{"compound": "TiI4 adsorbed on bare RuAl(110)", "system": "coverage 1.00 per nm², intact", "method": "r2SCAN+rVV10", "remark": "partly dissociated, with a bond stretched by over 18%; at best metastable, as a reacted form is lower in r2SCAN+rVV10", "shortest interfacial Ti-Ru bond, adsorbate Ti to substrate Ru [angstrom]": 2.38, "shortest interfacial Ti-Al bond, adsorbate Ti to substrate Al [angstrom]": 2.63, "shortest interfacial I-Ru bond, adsorbate I to substrate Ru [angstrom]": 2.67, "largest I-Ti bond length change, adsorbed minus free molecule [angstrom]": 0.484}
{"compound": "TiBr4 adsorbed on bare Ru(0001)", "system": "coverage 0.99 per nm², intact", "method": "r2SCAN+rVV10", "remark": "partly dissociated, with a bond stretched by over 18%", "shortest interfacial Ti-Ru bond, adsorbate Ti to substrate Ru [angstrom]": 2.38, "shortest interfacial Br-Ru bond, adsorbate Br to substrate Ru [angstrom]": 2.62, "largest Br-Ti bond length change, adsorbed minus free molecule [angstrom]": 0.550}